Calculated properties

- diffusive transport of hydrogen along the Σ3[1-10](111) symmetric tilt GB in molybdenum (bcc): r2SCAN (remark: this method missed its lab check) Em of interstitial H along [1-10] 0.58 eV, Em of interstitial H along [11-2] 0.59 eV